Calculated properties

| Formula | Symmetry | measured | Theory | Remark | E_form [eV atom⁻¹] |
|---|---|---|---|---|---|
| K2PtCl4 | P4/mmm | formation enthalpy = -254.7 kcal/mol, or -1.578 eV/atom (298 K) | DFT (PBE) | - | -1.41 |
| MoO6Re | P4mm | - | DFT (PBEsol) | doubtful | -1.83 |
| O6Sc2SrTi | R32 | - | DFT (PBEsol) | - | -3.18 |
| As2GaIn4Sb3 | I-4m2 | - | DFT (PBE) | - | -0.15 |
| Al2CoNi | P4/mmm | - | MACE-MPA-0 (machine-learned potential) | - | -0.63 |
| NbSe8W3 | Imm2 | - | optB88-vdW | doubtful: it includes the strain energy of another functional's geometry | -0.59 |
| SSe3Zr2 | P3m1 | - | PET-OMAD-S (machine-learned potential) | doubtful: it includes the strain energy of another functional's geometry | -1.28 |
| CGe2Sn3 | P3m1 | - | PW91 | - | 0.48 |
| Ag5Ti3 | P4/mmm | - | DFT (PBE) | doubtful: it includes the strain energy of another functional's geometry | 0.09 |
| S4Se2VW2 | Cm | - | DFT (PBE) | doubtful: it includes the strain energy of another functional's geometry | -0.75 |
| cubic germanium(II) telluride | Fm-3m | GeTe (R3m): formation enthalpy = -7.8 kcal/mol (298 K) | MACE-MPA-0 (machine-learned potential) | doubtful: it includes the strain energy of another functional's geometry | -0.10 |
| CuAl2-type NiTa2 | - | - | MS2 | doubtful: it includes the strain energy of another functional's geometry | -0.21 |
| Cd4SSeTe2 | Pmm2 | - | RPBE | - | -0.53 |
| Ge2Rh3Se2 | R-3m | - | SCAN | doubtful: it includes the strain energy of another functional's geometry | -0.28 |
| Ga2NiRu | P4/mmm | - | DFT-LDA | - | -0.40 |
| InN2Sc | R-3m | - | PW91 | - | -1.01 |
| BGaP2 | P-6m2 | - | DFT (PBE) | doubtful: it includes the strain energy of another functional's geometry | 0.44 |
| PbSSeSn | Pm | - | DFT-LDA | doubtful: it includes the strain energy of another functional's geometry | -0.49 |
| AlAs2Ga2P | I-4m2 | - | DFT (PBE) | doubtful: it includes the strain energy of another functional's geometry | -0.40 |
| Sr2CuO2Br | R-3m | - | DFT (PBEsol) | - | -2.15 |
| AlCa2NbO6 | P4/mmm | - | DFT (PBEsol) | - | -3.02 |
| HfSe4Sn | Imma | - | MS2 | doubtful: it includes the strain energy of another functional's geometry | -0.83 |
| titanium orthosilicate | F-43m | - | DFT (PBE) | doubtful: it includes the strain energy of another functional's geometry | -2.85 |
| δ-tungsten mononitride | P-6m2 | formation enthalpy = -24.5 kJ/mol, or -0.127 eV/atom (δ, WC-type, 298 K) | DFT (PBE) | - | -0.27 |